DFT results

## elementary step Mo(PF₂)₂(PF₃)₃* + * → Mo(PF₂)(PF₃)₃* + PF₂* on Mo(110)
RPBE//rev-vdW-DF2 results
remark: this method puts whole depositions too far uphill; a bond is so stretched that an adsorbate may be little more than its pieces
reaction energy (each species adsorbed separately): -0.48 eV

## CHC(a) → CH(a) + C(a) on Ru(0001) precovered with 5.9 × 10¹⁴ I atoms/cm², 1.02 nm² of surface per periodic cell
RPBE//rev-vdW-DF2 results
remark: not checked against measurements
reaction energy (each species adsorbed separately): -0.25 eV

## reaction Ir(Me-amd)(CO)2* → Ir(CH3NC(CH3)NCH2)(CO)2* + H* on Ir(111), Me-amd: N,N'-dimethylacetamidinate
r²SCAN+rVV10//rev-vdW-DF2 results
remark: this method puts whole depositions too far uphill
reaction energy (each species adsorbed separately): -0.49 eV

## methylated amorphous SiO₂ with 2.8 Si-CH₃/nm² and 1.4 OH/nm² (model of SiOCH), reaction O-H* + Ru(EtCp)(NC4H4) → O-Ru(EtCp)* + pyrrole (Ru(EtCp)(NC4H4) = (ethylcyclopentadienyl)(pyrrolyl)ruthenium) at a full inhibitor layer of bis(dimethylamino)dimethylsilane (bound by SiMe2(NMe2)2 + H* → SiC4H12N* + C2H7N; 0.7 per nm²), cell footprint 1.45 nm²
rev-vdW-DF2//r²SCAN+rVV10 results
remark: not checked against measurements; one patch of a glass that a learned potential made; the slab may have a lower form
reaction energy (from the separated reactants to the adsorbed products): 0.55 eV
reaction energy (from the separated reactants to the separated products): 1.34 eV

## pristine W(110), reaction HfI4 → HfI3* + I* at a full inhibitor layer of butanethiol (bound by BuSH → C4H9* + S* + ½ H2; 2.7 per nm²), less one molecule per cell,, cell footprint 1.48 nm²
rev-vdW-DF2//r²SCAN+rVV10 results
remark: not checked against measurements; the inhibitors move aside, over an unknown barrier
reaction energy (from the separated reactants to the adsorbed products): -3.30 eV

## chlorine-terminated Si(001)-2×1 surface with SB steps in the rebonded configuration, reaction Si2H6(g) + Cl* → SiH3* + SiH3Cl(g) (exchange with a surface group; the two bonds swap partners) at a surface Si atom that is rebonded to a step, cell cross-section 4.73 nm² parallel to the surface
HSE06-D3(BJ)//r²SCAN+rVV10 with a ωB97M-V cluster correction results
remark: not checked against measurements; other bonds change too; the product isn't quite the equation's
reaction energy (from the separated reactants to the separated products): -0.37 eV
reaction energy (from the separated reactants to the adsorbed products, before desorption): 1.27 eV

## a-Al₂O₃ slab with 7.2 surface OH per nm², reaction [C2H3O2]* + MoCp2H2 → H* + [C2H3O2]MoH(C5H5)2* (MoCp2H2 = bis(cyclopentadienyl)dihydridomolybdenum) at a full inhibitor layer of acetic acid (bound by AcOH + OH* → C2H3O2* + H2O; 5.4 per nm²), cell footprint 1.11 nm²
optB88-vdW//r²SCAN+rVV10 results
remark: not checked against measurements; one patch of a glass that a learned potential made; other bonds change too; the reference layer relaxed to a lower form; the slab has a lower form
reaction energy (from the separated reactants to the adsorbed products): 1.11 eV

## amorphous silicon oxycarbide with 9% C and no H (modelled as Si42C10O64), reaction Si-O + H2 → Si-H + H-O of one molecule with one Si-O bond, lowest found in a search over such bonds
r²SCAN+rVV10 results
remark: this method missed its lab check on reaction energies; the glass is a bond-switching model
reaction energy (from the free gas and the empty glass, negative if favourable): -0.44 eV

## the reaction cyclo[CCHCHCHCHCH]* → CHCHCHCHCCH* on N/Ti-terminated TiN(100)
r²SCAN+rVV10//rev-vdW-DF2 results
remark: not checked against measurements
reaction energy (each species adsorbed separately): 1.94 eV

## CH₂N(ad) → HCN(ad) + H(ad) on β-Mo₂N(001) (Mo/N-terminated)
r²SCAN+rVV10//rev-vdW-DF2 results
remark: not checked against measurements
reaction energy (each species adsorbed separately): 0.03 eV

## dissociation of adsorbed CH₂CHCC into adsorbed CHCHCC and an adsorbed H atom on Si-terminated PtSi(011) (axes b < a < c)
RPBE//rev-vdW-DF2 results
remark: not checked against measurements; the surface itself rearranges
reaction energy (each species adsorbed separately): -0.53 eV

## elementary step CH₃OH* → CH₂OH* + H* on Si-terminated MoSi₂(10-11) (hexagonal phase)
RPBE//rev-vdW-DF2 results
remark: not checked against measurements; the surface itself rearranges
reaction energy (each species adsorbed separately): 0.03 eV

## the reaction CH3CH2CH2* → CH3CH2CH* + H* on Si-terminated IrSi(011) (axes b < a < c)
RPBE//rev-vdW-DF2 results
remark: not checked against measurements
reaction energy (each species adsorbed separately): 0.74 eV